First-principles data

[DFT (r2SCAN)] ZrNi4Cu (space group F-43m, No. 216): bulk modulus = 195 GPa
[DFT (r2SCAN)] Zn5I2O12 (space group P312, No. 149): bulk modulus = 154 GPa
[DFT (r2SCAN)] NdHoB2N4 (space group R32, No. 155): bulk modulus = 166 GPa
[DFT (r2SCAN)] PbBiAl2O5F (space group P42/m, No. 84): bulk modulus = 63 GPa
[r2SCAN+rVV10] CsSi (space group P-43n, No. 218): bulk modulus = 16 GPa
[r2SCAN+rVV10] Sr3MgCdSb2Te2 (space group P2/m, No. 10): bulk modulus = 40 GPa
[r2SCAN+rVV10] LiAuSc6I12 (space group R-3, No. 148): bulk modulus = 25 GPa
[DFT (r2SCAN)] LuAl(BO3)2 (space group R-3, No. 148): bulk modulus = 191 GPa
[DFT (r2SCAN)] Pr4Ru3Rh12Hg9B8 (space group C2/m, No. 12): bulk modulus = 111 GPa
[DFT (r2SCAN)] NiCo4Te10 (space group C2/m, No. 12): bulk modulus = 64 GPa
[DFT (r2SCAN)] V5Ga3O (space group P63/mcm, No. 193): bulk modulus = 116 GPa
[r2SCAN+rVV10] CsSc3Te4 (space group R-3m, No. 166): bulk modulus = 46 GPa